DFT results

PtY2 (Pnma, #62) was studied in HSE, where its density of states within about 0.4 eV of the Fermi level equals 0.758 states/eV per atom. Mo3WSi4Ge4 (Immm) was studied in optPBE-vdW, where its density of states within about 0.4 eV of the Fermi level equals 0.183 states/eV per atom.